Calculated properties

DFT (r2SCAN) predicts that Ca$_2$Pd$_3$Sb$_2$ in C2/m has a Pd 4d PDOS per atom integrated over occupied states of 9.5, a centre of gravity of the occupied Pd 4d states with respect to the Fermi energy of -2.97 eV, a Sb 5s PDOS per atom integrated over occupied states of 1.7, a centre of gravity of the occupied Sb 5s states with respect to the Fermi energy of -9.82 eV, a Sb 5p PDOS per atom integrated over occupied states of 3.9 and a centre of gravity of the occupied Sb 5p states with respect to the Fermi energy of -3.29 eV. DFT (r2SCAN) gives BaCaHg2F8 in I-4m2 a Ba 5p PDOS per atom integrated over occupied states of 5.9, a VBM-referenced center of mass of the occupied Ba 5p partial DOS of -8.51 eV, a Hg 5d PDOS per atom integrated over occupied states of 9.9, a VBM-referenced center of mass of the occupied Hg 5d partial DOS of -3.36 eV, a F 2p PDOS per atom integrated over occupied states of 5.8 and a VBM-referenced center of mass of the occupied F 2p partial DOS of -1.68 eV. r2SCAN+U gives Cu$_3$Co$_9$O$_{16}$ in C222 a Cu 3d PDOS per atom integrated over occupied states of 9.2, a VBM-referenced center of mass of the occupied Cu 3d partial DOS of -3.54 eV, a Co 3d PDOS per atom integrated over occupied states of 7.2, a VBM-referenced center of mass of the occupied Co 3d partial DOS of -2.14 eV, an O 2p PDOS per atom integrated over occupied states of 5.0 and a VBM-referenced center of mass of the occupied O 2p partial DOS of -3.72 eV. r2SCAN+rVV10 predicts that CsRbKH3 in P21/m has a Cs 5p PDOS per atom integrated over occupied states of 6.0, a VBM-referenced center of mass of the occupied Cs 5p partial DOS of -8.14 eV, a Rb 4p PDOS per atom integrated over occupied states of 6.0, a VBM-referenced center of mass of the occupied Rb 4p partial DOS of -10.47 eV, a K 3p PDOS per atom integrated over occupied states of 6.0 and a VBM-referenced center of mass of the occupied K 3p partial DOS of -13.22 eV. DFT (r2SCAN) gives Y$_2$MgMnC in P4/mmm an Y 4d PDOS per atom integrated over occupied states of 2.3, a centre of gravity of the occupied Y 4d states with respect to the Fermi energy of -1.68 eV, a Mn 3d PDOS per atom integrated over occupied states of 5.5, a centre of gravity of the occupied Mn 3d states with respect to the Fermi energy of -2.76 eV, a C 2p PDOS per atom integrated over occupied states of 3.5 and a centre of gravity of the occupied C 2p states with respect to the Fermi energy of -2.68 eV. DFT (r2SCAN) gives Ca2SnN2 in Cmce a Sn 5s PDOS per atom integrated over occupied states of 1.3, a centre of gravity of the occupied Sn 5s states with respect to the Fermi energy of -8.06 eV, a Sn 5p PDOS per atom integrated over occupied states of 2.1, a centre of gravity of the occupied Sn 5p states with respect to the Fermi energy of -3.48 eV, a N 2p PDOS per atom integrated over occupied states of 4.6 and a centre of gravity of the occupied N 2p states with respect to the Fermi energy of -2.22 eV. r2SCAN+rVV10 predicts that Tl2CeSe3 in #12 has a Tl 6s PDOS per atom integrated over occupied states of 1.9, a VBM-referenced center of mass of the occupied Tl 6s partial DOS of -4.27 eV, a Tl 6p PDOS per atom integrated over occupied states of 1.0, a Ce 5d PDOS per atom integrated over occupied states of 2.1, a Ce 4f PDOS per atom integrated over occupied states of 1.0 and a VBM-referenced center of mass of the occupied Ce 4f partial DOS of -1.05 eV. DFT (r2SCAN) gives Sr$_2$RhZn$_3$Sn$_4$ in P$\bar{4}$m2 a Sn 5p PDOS per atom integrated over occupied states of 3.5 and a centre of gravity of the occupied Sn 5p states with respect to the Fermi energy of -2.85 eV. DFT (r2SCAN) gives KTiHF$_6$ in P1 a K 3p PDOS per atom integrated over occupied states of 6.0, a VBM-referenced center of mass of the occupied K 3p partial DOS of -8.79 eV, a Ti 3d PDOS per atom integrated over occupied states of 1.8, a VBM-referenced center of mass of the occupied Ti 3d partial DOS of -2.43 eV, a H 1s PDOS per atom integrated over occupied states of 0.3 and a VBM-referenced center of mass of the occupied H 1s partial DOS of -5.75 eV. r2SCAN+U predicts that Cs$_3$PuF$_7$ in Cm has a F 2p PDOS per atom integrated over occupied states of 5.6 and a VBM-referenced center of mass of the occupied F 2p partial DOS of -2.43 eV. DFT (r2SCAN) predicts that Sc$_3$ZrC$_2$Te$_2$ in P3m1 has a Sc 3d PDOS per atom integrated over occupied states of 1.8, a Zr 4d PDOS per atom integrated over occupied states of 2.9, a C 2p PDOS per atom integrated over occupied states of 3.5, a centre of gravity of the occupied C 2p states with respect to the Fermi energy of -2.45 eV, a Te 5s PDOS per atom integrated over occupied states of 1.7 and a centre of gravity of the occupied Te 5s states with respect to the Fermi energy of -12.00 eV. r2SCAN+rVV10 gives Ni$_2$SnSe$_3$ in R$\bar{3}$m a Ni 3d PDOS per atom integrated over occupied states of 8.7, a centre of gravity of the occupied Ni 3d states with respect to the Fermi energy of -2.64 eV, a Sn 5s PDOS per atom integrated over occupied states of 1.9, a centre of gravity of the occupied Sn 5s states with respect to the Fermi energy of -7.03 eV, a Sn 5p PDOS per atom integrated over occupied states of 2.0 and a Se 4p PDOS per atom integrated over occupied states of 4.4. DFT (r2SCAN) predicts that Li2BaIn2Sn2 in R-3m has a Sn 5s PDOS per atom integrated over occupied states of 1.5, a centre of gravity of the occupied Sn 5s states with respect to the Fermi energy of -7.68 eV, a Sn 5p PDOS per atom integrated over occupied states of 3.3 and a centre of gravity of the occupied Sn 5p states with respect to the Fermi energy of -2.69 eV. DFT (r2SCAN) gives Pt$_2$Zn$_3$ in C2/m a Pt 5d PDOS per atom integrated over occupied states of 9.3, a centre of gravity of the occupied Pt 5d states with respect to the Fermi energy of -3.31 eV, a Zn 3d PDOS per atom integrated over occupied states of 10 and a centre of gravity of the occupied Zn 3d states with respect to the Fermi energy of -7.44 eV. DFT (r2SCAN) gives La2Rh3Al9 in C2/c a La 5d PDOS per atom integrated over occupied states of 2.6, a centre of gravity of the occupied La 5d states with respect to the Fermi energy of -2.25 eV, a La 4f PDOS per atom integrated over occupied states of 0.2, a centre of gravity of the occupied La 4f states with respect to the Fermi energy of -1.69 eV, a Rh 4d PDOS per atom integrated over occupied states of 8.4 and a centre of gravity of the occupied Rh 4d states with respect to the Fermi energy of -2.72 eV. DFT (r2SCAN) predicts that NdCo2B2 in P21/c has a Nd 5d PDOS per atom integrated over occupied states of 2.1, a centre of gravity of the occupied Nd 5d states with respect to the Fermi energy of -2.93 eV, a Co 3d PDOS per atom integrated over occupied states of 7.8, a centre of gravity of the occupied Co 3d states with respect to the Fermi energy of -1.92 eV, a B 2p PDOS per atom integrated over occupied states of 2.6 and a centre of gravity of the occupied B 2p states with respect to the Fermi energy of -3.36 eV.